| compound | method | q at E<sub>F</sub> = E<sub>VBM</sub> + E<sub>g</sub>/2 [e] |
|---|---|---|
| Ti/2H-WSe<sub>2</sub> (adatom on a free-standing monolayer, ε<sub>xx</sub> = ε<sub>yy</sub> = +2%) | r²SCAN+rVV10 | 0.00 |